Calculated properties

aqueous [Zn(C6H6NO6)(H2O)2]⁻, octahedral, singlet, ligand bound by 1 amine N and 3 carboxyl O; ligand, in any protonation state: nitrilotriacetate
functional: ωB97M-V/SMD//B3LYP-D4 with 12 explicit outer waters
total intrinsic atomic orbital charge on the outer waters: -0.36 e

aqueous [Ir(C2H7NO)(H2O)4]³⁺, octahedral, singlet, ligand bound by 1 alcohol OH and 1 amine N, protonated at coordinated alcohol O; ligand, in any protonation state: ethanolamine
functional: ωB97M-V/SMD//B3LYP-D4 with 12 explicit outer waters
total intrinsic atomic orbital charge on the outer waters: 0.82 e

aqueous [Cd(C2H8N2)2(H2O)2]²⁺ ion, octahedral, singlet, ligand bound by 4 amine N; ligand, in any protonation state: ethylenediamine
functional: ωB97M-V/SMD//B3LYP-D4 with 12 explicit outer waters
total intrinsic atomic orbital charge on the outer waters: 0.23 e